* Ti₄Ni₂Al₅ (space group P2/m): MACE-MPA-0 (machine-learned potential) (remark: doubtful: it relaxed to a cell whose proportions differ from the given one's by over 8%) bulk modulus 113 GPa